Simulation summary

Zn4SeS3 (P-43m), O on Se's site, an ordered alloy
functional: DFT (r2SCAN)
oxygen Bader net charge at a total defect charge of 0: -1.26 e